1. MoReNi4 (C2/m, monoclinic), (100) slab, slab thickness = 11.5 Å: PBEsol average DOS within approximately ±0.2 eV of the Fermi level 0.982 states/eV per atom
2. Bi2Sb2SeTe5 (P2/m, monoclinic): PET-OMAD-S+D3(BJ) (machine-learned potential) volume 29.7 A^3/atom
3. YAuCu4 (F-43m, cubic), neutral missing Y atom (VY), 24-atom supercell, referenced to the pure elements: SevenNet-l3i5 (machine-learned potential) formation energy 3.29 eV
4. diindium pentatelluride (I4/m, tetragonal), (100) slab, slab thickness = 8.0 Å: PBEsol EA 4.14 eV
5. GaAl2AsSb2 (Imm2), (100) surface, 6.4 Å film: PBEsol mean distance to the closest neighbouring atom 2.524 angstrom, film thickness measured between the outermost atomic centers 4.824 angstrom, shortest interatomic contact 2.433 angstrom
6. Mn3Pd3SiGe2 (P-62m, hexagonal): LDA net magnetic moment μ 1.02 μB/atom
7. MgCdTe2 (P-4m2, tetragonal), Ag at the Mg position (AgMg), 1 of 8 replaced: PET-OMat-S (machine-learned potential) substitution energy E_sub 1.74 eV
8. GeSn2N4 (Pm, monoclinic): HSE06@PBE calculated band-gap energy 1.66 eV